{"compound": "Fe2CuS3", "space_group": "Pnma", "system": "substitutional As on the S site (As_S) (next to 2 Cu and 2 Fe), 1 in 12", "method": "HSE06", "remark": "doubtful: it relaxed to a cell whose proportions differ from the given one's by over 8%", "density of states within about 0.4 eV of the Fermi level [states/eV per atom]": 0.281}
{"compound": "CoNiSi4", "space_group": "Pmmn", "method": "PBEsol", "density of states within about 0.4 eV of the Fermi level [states/eV per atom]": 0.200}
{"compound": "Mg2CuGa8", "space_group": "Cmmm", "system": "Si substituting for Ga (site 1 of 3), 1 in 24", "method": "r²SCAN", "density of states within about 0.4 eV of the Fermi level [states/eV per atom]": 0.345}
{"compound": "CuPt6Hf", "space_group": "P4/mmm", "system": "neutral Cu monovacancy (V_Cu), 32-atom cell, from the pure elements", "method": "r²SCAN", "formation energy [eV]": 1.06}
{"compound": "CrB-type ScSi", "space_group": "Cmcm", "system": "substitutional Pb on the Sc site (Pb_Sc), 1 in 14", "method": "SG4", "remark": "doubtful: it includes the strain energy of another functional's geometry", "substitution energy [eV]": 3.43}
{"compound": "Pt4SSe5Te2", "space_group": "Pm", "system": "neutral Pt monovacancy (V_Pt) (next to 1 S, 3 Se and 2 Te), 24-atom cell", "method": "optB88-vdW", "density of states within about 0.4 eV of the Fermi level [states/eV per atom]": 0.344}
{"compound": "Cd2Sr", "space_group": "Imma", "method": "LDA", "remark": "doubtful: it includes the strain energy of another functional's geometry", "formation energy [eV per atom]": -0.34}
{"compound": "Pt4Cu3Sn", "space_group": "I4/mmm", "system": "neutral Cu vacancy (next to 4 Cu and 8 Pt), 32-atom cell, from the pure elements", "method": "PET-OMat-S (machine-learned potential)", "formation energy [eV]": 1.29}
{"compound": "Co4Pd3Mn2", "space_group": "C2/m", "method": "PBEsol", "formation energy [eV per atom]": 0.10}
{"compound": "ZnCdSeTe", "space_group": "I2_12_12_1", "system": "substitutional P on the Se site (P_Se) (site 2 of 2), 1 in 8", "method": "r²SCAN", "lattice constant a [Å]": 6.042, "lattice constant b [Å]": 6.038, "lattice constant c [Å]": 24.81, "mean distance from the doped site to its 4 nearest neighbours [Å]": 2.428, "change in volume per atom [%]": -1.009}
{"compound": "AlPd6Hf", "space_group": "P4/mmm", "system": "substitutional Zn on the Pd site (Zn_Pd) (next to 4 Hf and 8 Pd), 1 in 24", "method": "SevenNet-0 (machine-learned potential)", "substitution energy [eV]": 0.46}
{"compound": "AlZn2PdPt2Ti3 (010) surface", "space_group": "Amm2", "system": "6.4 Å film", "method": "PBEsol", "surface energy [J/m²]": 2.33}